compound & space group & case & method & result \\
\hline
CaHf4Zn5 & P4/mmm & (110) surface, 9.4 Å film & HSEsol & calculated E$_{gap}$ 0.00 eV \\
orthorhombic CaO$_8$TeZr$_2$ & Cmmm & phosphorus atom occupying an oxygen lattice site (next to 1 Ca, 1 Te and 1 Zr), 1 of 16 replaced & r2SCAN+D3(BJ) & substitution energy 5.85 eV \\
MnCo3Al4 & P4/mmm & neutral Co vacancy (site 2 of 2), 32-atom cell, from the pure elements & GGA-PBEsol & ΔE$_f$ 1.33 eV \\
orthorhombic BiCaRh(100) slab & Pnma & 10.9 Å thin film & GGA-PBEsol & work function Φ 3.97 eV \\